First-principles data

Sc4ZnGa3 (Amm2) / DFT-r2SCAN (remark: the magnetic order is undecided) / magnetization M 0.17 μB/atom
Bi2Ru2O7 (Fd-3m) / DFT-r2SCAN / ⟨σ_abs⟩/V over the 400–700 nm band for a small sphere in H₂O 10.1 μm² per μm³
LaCuS2 (P21/c), (11-1) slab / DFT-r2SCAN / ionization potential 4.89 eV
Cu3MgV4O14 (P1) / r2SCAN+U+rVV10 (remark: the magnetic order is undecided) / largest local moment 0.73 μB / magnetization 0.04 T / energy advantage of parallel spin alignment over the best alternative arrangement -5 meV per magnetic atom
Pd5CuIn2 (P4/mmm) / revTPSS / ΔHf -0.48 eV/atom
InAlO3 (P63/mmc) / DFT-HSE06 / calculated E_gap 4.06 eV
CaCdZn2O4 (I-42m), (110) slab / DFT-r2SCAN / specific surface energy 0.83 J/m2
Li3IrIn4 (I4/mmm) / r2SCAN+rVV10 / V/N 17.3 Å³ per atom